First-principles data

Q: What does r2SCAN give for cubic ZnS (F-43m) doped with Br on 1.56% of the S sites (4.0×10²⁰ cm⁻³) (periodic array of neutral dopants, at the undoped r2SCAN lattice, site symmetry -43m) (remark: not checked against measurements)?
A: The average Br nearest-neighbor distance is 2.629 angstrom, the Br displacement from the substitutional site is 0.00 angstrom and the mean nearest-neighbour distance at the substitution site in the pristine host is 2.334 angstrom.